Calculated properties

At the r2SCAN level, Ag2Au3 in I4/mmm shows an energy of formation of -0.07 eV/atom.
According to r2SCAN, Ca2CuPt3Sn4 in P-4m2 has an energy of formation of -0.68 eV/atom.
According to r2SCAN, Al6Cu2Ni in Immm has an energy of formation of -0.30 eV/atom.
According to r2SCAN, Eu3O12Sb5 in I-43m has an energy of formation of -2.14 eV/atom.
According to r2SCAN, Ba3O6Po in P2_1/c has an energy of formation of -2.27 eV/atom.
According to r2SCAN, La3Ni2Si3 in Cmcm has an energy of formation of -0.72 eV/atom.
At the r2SCAN level, Al5NbNi2Ti2 in P4/mbm shows an energy of formation of -0.49 eV/atom.
At the r2SCAN+U level, CaEuFeNbO6 in F-43m shows an energy of formation of -2.88 eV/atom.
At the r2SCAN+U level, BeF5V in C2/c shows an energy of formation of -3.32 eV/atom.
At the r2SCAN level, Ti2Ir3Al in Cmmm shows an energy of formation of -0.94 eV/atom.
According to r2SCAN, CsNa(NO3)2 in C2/c has an energy of formation of -1.01 eV/atom.
According to r2SCAN+rVV10, Br12PdY7 in R-3 has an energy of formation of -1.81 eV/atom.